First-principles data

DD-PBE0 on HSE06 geometries run on monoclinic ZrO2, complex of an O vacancy and Nb replacing Zr, charge 0, spin 1/2, on the O site with 4 Zr at a mean 2.21 Å, about C1 symmetry, nucleus: Zr with 6 O at 2.04 to 2.25 Å, 3.46 Å from the atom with the most spin (remark: hardly checked against measurements for such a metal; the isotropic part is numerically unsure by about 3 MHz; the isotropic part lacks core polarization) finished: a_iso(⁹¹Zr) = 6.95 MHz